DFT results

crystal; space group; theory; result
monoclinic CoPdSb4; P2/m, monoclinic; r2SCAN meta-GGA; "Co 3d electron count per atom (filled states) 8.0; mean energy of the filled cobalt 3d states measured from the Fermi level -1.72 eV; Pd 4d electron count per atom (filled states) 9.2; mean energy of the filled palladium 4d states measured from the Fermi level -3.89 eV; Sb 5s electron count per atom (filled states) 1.7; mean energy of the filled antimony 5s states measured from the Fermi level -9.34 eV"
orthorhombic ordered SrMg0.5Zn0.5Au; Ibam, orthorhombic; r2SCAN meta-GGA; DOS at E_F with SOC 0.63 per eV per atom
rhombohedral K2AgEuCl6; R-3m, rhombohedral; r2SCAN+rVV10; "minimum Ag–Cl interatomic distance 2.63 angstrom; minimum Eu–Cl interatomic distance 2.68 angstrom; minimum K–Cl interatomic distance 3.39 angstrom"
Ta2WRh; P4/mmm; r2SCAN meta-GGA; "unscreened free-electron (Drude) plasma energy 5.15 eV; smallest principal Drude plasma energy ħω_p 4.97 eV; lowest bulk plasmon energy 16.19 eV; absorptance averaged over the solar spectrum in the opaque limit 37 %; luminous transmittance T_lum for a 10 nm thin film 11 %; width of the hyperbolic region 0.00 eV"
cubic YMgCuAu; F-43m, cubic; r2SCAN meta-GGA; calculated E_g (with SOC) 0.00 eV
orthorhombic Ba6Zn2In; Immm, orthorhombic; r2SCAN meta-GGA; "magnetization 0.023 T; Fermi-level spin polarization -6 %"
cubic CaCu3Ga2Sb2O12; Pn-3, cubic; r2SCAN meta-GGA; magnetization 0.17 T
orthorhombic LaAuS2; Pbcm, orthorhombic; r2SCAN meta-GGA; "lanthanum electric field gradient (V_zz) -5.81 ×10²¹ V/m²; La-site field-gradient asymmetry parameter 0.64; abs(C_Q) for La 29.0 MHz; highest La NQR frequency 5.94 MHz"
monoclinic Pd4AuBi; C2/m, monoclinic; r2SCAN meta-GGA; "minimum Pd–Au interatomic distance 2.81 angstrom; minimum Pd–Bi interatomic distance 2.84 angstrom"
tetragonal MoGeSi; P4/nmm, tetragonal; r2SCAN meta-GGA; "ε′(633 nm) 23; dielectric loss factor ε″ at 633 nm wavelength 11"
Ti6Sb2P; P-62m; r2SCAN meta-GGA; D(E_F) 0.90 per eV per atom
monoclinic Ni3Cu4Au2; C2/m, monoclinic; r2SCAN meta-GGA; "mean Ni Bader volume 11.2 Å3; mean Cu Bader volume 10.9 Å3; mean Au Bader volume 17.4 Å3"
orthorhombic Ba4SbAsO; Cmcm, orthorhombic; r2SCAN+rVV10; "ΔE_hull 14 meV/atom; E_coh per atom 4.32 eV/atom; crystal density 5.27 g/cm³; spin-orbit-corrected formation energy per atom -1.802 eV/atom"
orthorhombic TlGeBr3; Pnma, orthorhombic; r2SCAN+rVV10; E_form -0.7 eV/atom
monoclinic Na2Mn2PaSe6; C2/m, monoclinic; r2SCAN+rVV10; net magnetization 0.8 μ_B/atom
monoclinic Sc2Fe2CP2; C2/m, monoclinic; r2SCAN meta-GGA; "C44 117 GPa; C55 54.3 GPa; C66 75.8 GPa; C15 -27.7 GPa; C25 7.3 GPa; C35 -49.5 GPa"